When a substitutional bismuth dopant complexed with interstitial nitrogen (Bi_Si–N_i) in diamond cubic Si (Fd-3m) (charge 0, Cs symmetry, local vibrational mode: the 3rd highest of 3, mostly of atoms other than the defect's N) is calculated with DFT (r2SCAN), the ν_harm(¹⁵N) − ν_harm(¹⁴N) for isotopic substitution of the defect N is -0.8 1/cm.
We ran DFT (r2SCAN) on interstitial nitrogen complexed with interstitial nitrogen (N_i–N_i) in monoclinic HfO2 (P2_1/c) (charge 0, C1 symmetry, local vibrational mode: the only one, mainly a stretch of N-N) (remark: its lab check passed, but had no case like this) and found that its harmonic wavenumber shift Δν for double ¹⁵N-for-¹⁴N substitution of the defect's two nitrogen atoms is -71.3 1/cm.
We ran DFT (r2SCAN) on interstitial H next to interstitial H in alpha-Al2O3 (R-3c) (charge +2, C1 symmetry, local vibrational mode: the 4th highest of 6, a bend or wag of H across its bond to O) and found that its Δω_harm (H → D at both defect H atoms) is -324.1 1/cm, its harmonic H/D frequency ratio with both H atoms of the defect replaced by D is 1.351 and its harmonic wavenumber shift Δν for ¹⁸O-for-¹⁶O substitution at one oxygen atom 0.99 Å from the defect's hydrogen is -2.1 1/cm.
When C on O's site next to interstitial H in α-quartz SiO2 (P3221) (charge +1, C1 symmetry, local vibrational mode: the only one, mainly a stretch of C-H) is calculated with DFT (r2SCAN), the harmonic frequency shift on replacing the defect's hydrogen with deuterium is -828.8 1/cm, the harmonic frequency ratio r = ω(H)/ω(D) for deuterium substitution of the defect's hydrogen is 1.362 and the ¹²C→¹³C isotope shift of the harmonic frequency for the defect's C atom is -9.0 1/cm.